Formula; Symmetry; Case; Theory; Remark; Result
CuPtCo; No. 156; +1.6% (0001) biaxial strain, out-of-plane dimension fixed; EAM (force field); -; "elastic strain energy 7.793 meV/atom; mean biaxial stress (tension positive) 6.082 GPa"
TaNb2VC4; No. 160; [0001] axis strained uniaxially by +1%; PBE; -; "a 3.117 Å; lattice constant c 30.68 Å; calculated density 8.986 g/cm^3; average nearest-neighbor distance 2.195 Å; shortest center-to-vertex distance in the V coordination polyhedron 2.138 Å; maximum first-shell V–neighbour separation r_max 2.158 Å"
half-Heusler NiScSb; No. 216; -; r2SCAN; -; conduction-band effective mass 0.80 m_e
AlGaCO; No. 186; at the lattice parameters of InAlCO; PBEsol; -; calculated minimum direct band gap 0.293 eV
lanthanum scandium oxide (LaScO3); No. 11; at the lattice parameters of LaYO3; mBJ; -; harmonic average of the effective mass of holes over crystal directions 2.401 m_e
Pt2SnS6; No. 162; -; GW (G₀W₀@PBE); -; calculated band gap 1.60 eV
SnBi2MgO6; No. 8; -; HSE06; -; calculated minimum direct band gap 4.300 eV
InSbSTe2; -; 2D form; HSE06@PBE; doubtful; CBM depth below vacuum 4.24 eV
In8Te2Se3S3; No. 6; -; HSE06@PBE; -; calculated minimum direct band gap 1.063 eV
Rb2MoO4; C2/m; +1.5% uniaxial strain along [100]; PBEsol; doubtful; conduction-band effective mass 1.88 m_e
Mg3ZnS4; P4/mmm; at 6 GPa; HSE06; -; calculated band gap 2.16 eV
GaInCu2O5; No. 194; -; SevenNet-l3i5 (machine-learned potential); -; K_0 141 GPa